Simulation summary

DFT-r2SCAN run on Ga2NP (space group P3m1), -1.5% biaxial strain in the (0001) plane finished: density of states within about 0.2 eV of the Fermi level = 0.072 states/eV per atom
DFT-PBE run on Fe3PtSeTe3 (space group P3m1) (remark: doubtful) finished: density of states within about 0.2 eV of the Fermi level = 0.955 states/eV per atom
PW91 run on CuSnO2 (space group P4mm), uniaxially strained by +1.5% along [001] finished: density of states within about 0.2 eV of the Fermi level = 0.430 states/eV per atom, mean Fermi velocity = 3.333 10⁵ m/s
PBE+D3 run on CsBaSb4 (space group Pm), -0.5% biaxial strain in the (100) plane finished: density of states within about 0.2 eV of the Fermi level = 0.292 states/eV per atom
PW91 run on rock-salt ScN (space group Fm-3m) finished: density of states within about 0.2 eV of the Fermi level = 0.019 states/eV per atom
DFT-PBE run on CsCl-type ruthenium monosilicide, (001)-plane biaxial strain: +1% (remark: doubtful: the k-mesh, or the interpolation on it, may be too coarse) finished: density of states within about 0.2 eV of the Fermi level = 0.142 states/eV per atom
LAK run on Zr3WN4 (space group P-6m2) finished: density of states within about 0.2 eV of the Fermi level = 0.318 states/eV per atom
DFT-PBE run on AgAl (space group R-3m) finished: density of states within about 0.2 eV of the Fermi level = 0.346 states/eV per atom